Computed values

[DFT-r2SCAN] TaPt6Zn (P4/mmm): density = 19.36 g/cm³, energy above competing phases = -39 meV/atom, cohesive energy = 6.08 eV/atom, states at Fermi level = 0.49 per eV per atom
[DFT-r2SCAN] Zr2Co2Ga (P4/mbm): largest atomic moment = 1.27 μB, magnetisation = 0.00 T, size of the spin polarisation at Fermi level = 0.00 %, lead of parallel spins over the best other order = -29 meV per magnetic atom
[r2SCAN+rVV10] V3O7(OH) (P21/m): energy of formation = -2.30 eV per atom
[DFT-r2SCAN] Ba15CaO4F24 (Cm): volume = 21.0 Å³ per atom
[r2SCAN+rVV10] orthorhombic lanthanum scandate (Pnma), (100) surface plane: ionization potential = 5.88 eV
[DFT-r2SCAN] Mn2Pd6Cu (P42/mnm), (110) surface: work function = 4.72 eV
[r2SCAN+rVV10] Ta2Te2Se (C2/m), neutral Se vacancy, Se-rich: defect formation energy = 3.56 eV
[r2SCAN+rVV10] calcium carbide-III (C2/m): energy of formation = -0.14 eV per atom [experimental value: CaC2 (C11, I4/mmm): formation enthalpy = -59.8 kJ/mol (298 K)]